Calculated properties

1. wurtzite AlN (space group P63mc), Au on Al's site, charge +1, spin 3/2, about C3v symmetry, nucleus: Al with 4 N at 1.88 to 1.89 Å, 3.14 Å from the atom with the most spin, mean of 3 alike: HSE06 quadrupole coupling eQVzz/h of ²⁷Al 3.57 MHz, field-gradient asymmetry η 0.09, net spin on the atom (in its Voronoi cell) 0.004 electrons, net s spin on the atom (in its PAW sphere) -0.001 electrons, net p spin on the atom (in its PAW sphere) -0.001 electrons, net d spin on the atom (in its PAW sphere) 0.003 electrons